[r²SCAN] BiGaWO6 (P31c): E_f = -1.97 eV atom⁻¹
[r²SCAN+rVV10] RbLi2Sc3O6 (P2/m), (20-1) surface (remark: a learned potential puts a cut that couldn't be used 0.32 J/m² lower): electron affinity (semilocal DFT) = 0.78 eV, ionization energy (IE) calculated with a semilocal XC functional = 4.78 eV
[rev-vdW-DF2] ScInSe3 (Cmc21): magnetic moment per atom = 0.00 μB/atom
[r²SCAN+rVV10] Na2C12(BH4) (P3m1): shear modulus G = 81 GPa, tensile modulus = 196 GPa
[r²SCAN+U] ordered Na0.5Li0.5CaMnV2P3O12 (P1): tensile modulus = 122 GPa
[DD-r²SCANH with spin-orbit coupling] ordered Hg0.5Cd0.25Zn0.25S (I-42m): calculated bandgap = 1.53 eV
[HSE] K3Sc3PoSe5 (Cm): calculated bandgap = 2.05 eV
[HSE06, as a correction to r²SCAN+rVV10] GaTi4Ge2SbO16 (Pmma), (001) surface: E_vac − E_VBM (HSE06) = 8.77 eV, hybrid-functional (HSE06) electron affinity at the most stable facet = 5.82 eV